Zr4Cu3 in I4/mmm, (110) surface; r²SCAN (remark: on (110), with the saddle 0.99 eV below the gas); barrier to splitting gaseous H2O in r2SCAN: 0.00 eV
Sc-Co-Ru compound Sc6CoRu5 in Immm, (0 1 1) facet; r²SCAN (remark: on (011), with the saddle 0.83 eV below the gas); barrier to splitting gaseous H2O in r2SCAN: 0.00 eV